CuO [P4₂/mmc, tetragonal] by PBEsol → average DOS within approximately ±0.2 eV of the Fermi level 0.546 states/eV per atom, mean magnitude of the group velocity on the Fermi surface 3.062 10⁵ m/s